We ran HSE06-D3(BJ)//r2SCAN+rVV10 on the etch step (*O)2Si(CH3)2 + HCl(g) → (*O)SiCl(CH3)2 + *OH (HCl breaking the Si-O back bond) on a-SiO2 with 4.1 Si-CH3 groups/nm² (fourfold-coordinated Si, initially 1.64/1.65 Å from its O neighbors and 1.84/1.85 Å from its C neighbors, 1.65 Å bond dissociates, 1.45 nm² simulation cell) (remark: not checked against measurements; one patch of a glass that a learned potential made; one site of one small amorphous model) and found that its adsorption energy before reaction (negative if bound) is -0.33 eV and its reaction energy (from the separated reactants to the product, at the best site found) is -0.82 eV. When the etch step (*Si)2SiCl2 + HCl(g) → (*Si)SiCl3 + *SiH (HCl breaking the Si-Si back bond; once the site has reacted with 1 HCl) on Si(111) with one Cl on each top Si atom (surface unit cell of 1.15 nm²) is calculated with ωB97M-V//r2SCAN+rVV10 (remark: not checked against measurements; includes the strain of a crowded layer), the adsorption energy before reaction (negative if bound) is -0.15 eV and the reaction energy (from the separated reactants to the product) is -0.01 eV. When the etch step (*Si)2(*SiH)GeH + H2O2(g) → (*Si)(*SiH)GeH(OH) + *Si(OH) (H2O2 breaking the Ge-Si back bond) on Si0.5Ge0.5(100) 2×1 with a single H bonded to each dimer atom (initial bond lengths at one Ge site: Ge–H 1.54 Å, Ge–Si 2.40, 2.41, 2.44 Å, cell area 1.22 nm²) is calculated with rev-vdW-DF2//r2SCAN+rVV10 (remark: not checked against measurements; one random arrangement of the alloy), the adsorption energy before reaction (negative if bound) is -0.27 eV and the reaction energy (from the separated reactants to the product) is -3.34 eV. We ran r2SCAN+rVV10 on the etch step (*Ge)2(*GeF)GeF + HF(g) → (*Ge)2GeF2 + *GeHF (HF breaking the Ge-Ge dimer bond) on (2×1) Ge(100) with one fluorine atom chemisorbed on each atom of the surface dimers (1.28 nm² supercell) (remark: not checked against measurements) and found that its adsorption energy before reaction (negative if bound) is -0.50 eV and its reaction energy (from the separated reactants to the product) is -0.94 eV.